Computed values

crystal	case	method	remark	result
Ru(0001)/bcc Ta(110) CSL heterointerface containing Mg	areal solute density 1/0.76 nm⁻², commensurate 6:5 surface cells, θ = 19.5°, ε(Ta) = 0.2%, -1.8%	RPBE	not checked against measurements; an idealized interface, with no sites tried inside the Ta	lowest segregation energy, referenced to a substitutional site in bulk Ru (negative values favour segregation) -0.33 eV
Mn at the coincidence interface of Ru(0001) with N-terminated wurtzite AlN(000-1)	one solute atom per 0.76 nm², matched at 4:3 surface cells, rotated by 30°, AlN strained by 0.5% and 0.5%	r2SCAN	not checked against measurements; an idealized interface, with no sites tried inside the AlN	lowest segregation energy, referenced to a substitutional site in bulk Ru (negative values favour segregation) -0.75 eV
interfacial Re in the Ru(0001)/Ti-TiN(111) coincidence interface (Ti-terminated TiN)	on the highest-compression Ru site, 1 solute per 1.01 nm², 16:13 surface-cell ratio, 13.9° in-plane rotation, TiN under 0.3% and 0.3% strain	r2SCAN	not checked against measurements; an idealized interface, with no sites tried inside the TiN	E_seg relative to a substitutional site in bulk Ru (negative if bound) 0.06 eV
Si at the Ru(0001)/bilayer graphene coincidence interface	0.82 nm² per solute atom, 13:16 coincidence of surface unit cells, 13.9° in-plane rotation, strain in graphene of -1% and -1%	rev-vdW-DF2	not checked against measurements; an idealized interface, with no sites tried inside the graphene	lowest segregation energy, referenced to a substitutional site in bulk Ru (negative values favour segregation) -1.13 eV